Calculated properties

Compound, Space group, Method, Result, lab value
ordered HgS0.8Se0.2, "Cm, #8", r²SCAN, calculated density 7.489 g/cm3; average nearest-neighbor distance 2.578 Å; cell parameter a 14.05 Å; b lattice parameter 4.235 Å; c-axis lattice parameter 10.37 Å; lattice parameter β (conventional cell) 119.6 °, -
PbF2, "P2_12_12_1, #19", GGA-PBEsol, calculated density 7.663 g/cm3; average nearest-neighbor distance 2.311 Å; cell parameter a 5.116 Å; b lattice parameter 5.170 Å; c-axis lattice parameter 8.036 Å; mean distance d_avg of the 4 nearest atoms from the Pb site 2.356 Å, PbF2 (phase not stated): density = 8.44 g/cm³ (298 K)